Calculated properties

Compound & Case & Functional & Remark & Result \\
\hline
cyclo[CCHCHCHCH](ads) + O(ads) → cyclo[CCCHCHCH](ads) + OH(ads) on Mo(111) & - & r2SCAN+rVV10//rev-vdW-DF2 & the same calculation in rev-vdW-DF2 missed its lab check & reaction barrier referenced to the separately adsorbed reactants 1.04 eV \\
TiN(111) + 1 ML O (next-layer N sites) + 1/3 ML H (on O) & bis(cyclopentadienyl)dihydridomolybdenum adsorbed, surface cell area 0.93 nm², p = 10 Pa & transition-state theory on optB88-vdW//r2SCAN+rVV10 & not checked against measurements & log10 of the equilibrium fractional coverage of the molecular (non-dissociated) precursor state at 250 °C, ignoring its reactions -3.2 \\